First-principles data

## Si2 Ta3 W1 (space group #5), substitutional arsenic on the silicon site (next to 2 Si and 8 Ta), As doping level: 12.5%
GGA-PBE results
unit-cell parameter a: 7.972 angstrom
length of lattice vector b: 6.123 angstrom
lattice constant c: 7.972 angstrom
average distance from the dopant site to its 10 nearest neighbors: 2.651 angstrom
relative change in volume per atom: 0.567 %

## Mo5 W2 (space group #12)
EAM (force field) results
average volume per atom: 16 Å³ per atom

## Au1 La2 Pt3 Si4 (space group #5), neutral vacancy on the lanthanum sublattice (next to 2 Au, 8 Pt and 8 Si), calculated in a cell of 30 atoms
AM05 results
DOS within ~0.4 eV of EF: 0.413 states/eV per atom

## cubic Laves phase NbCo2
GGA-PBE results
unit-cell parameter a: 6.718 angstrom
expt.: a = 6.75 Å (MgCu2 type (C15))

## TaNi2, (110) film, about 11 Å thick, with Al for the outermost Ni
GGA-PBE results
DOS within ~0.2 eV of EF: 0.764 states/eV per atom

## ordered SnS1.5Se0.5 (space group #44), substitutional nitrogen on the sulfur site (site 3 of 3), site fraction 1/12
HSE06@PBE results
calculated width of the largest electronic gap close to EF: 1.352 eV
calculated gap between the highest occupied and lowest unoccupied levels: 1.352 eV
total magnetization of the cell: 1 μB
highest spin moment of any atom: 0.282 μB

## ordered Sn0.2Si0.8C (space group #160)
GGA-PBEsol results
unit-cell parameter a: 3.173 angstrom
lattice constant c: 39.21 angstrom

## Hf1 Nb1 O8 W2 (space group #10), neutral vacancy on the tungsten sublattice, supercell size: 24 atoms, reference: pure elements
r²SCAN results
formation energy E_f: 0.3 eV